Computed values

[r²SCAN] CaYPt4In2 in P-6m2: average QTAIM atomic volume of Ca = 12.6 Å3, average QTAIM atomic volume of Y = 14.6 Å3, average QTAIM atomic volume of Pt = 24.5 Å3, average QTAIM atomic volume of In = 18.6 Å3
[r²SCAN] Pd₄Sr₂Ge₃As in P4̄m2: bulk modulus B0 = 93 GPa
[r²SCAN] Hf3Zn2Al in P4/mmm: number of 5d electrons per hafnium atom in filled states = 3.5, mean energy of the filled hafnium 5d states measured from the Fermi level = -2.00 eV, number of 3d electrons per zinc atom in filled states = 9.9, mean energy of the filled zinc 3d states measured from the Fermi level = -7.41 eV, number of 3p electrons per aluminum atom in filled states = 2.3, mean energy of the filled aluminum 3p states measured from the Fermi level = -3.13 eV
[r²SCAN] CaMgPd₂Ga₂ intermetallic in P3̄m1: optical dielectric constant (real part, 633 nm) = -11, ε2 at 633 nm = 11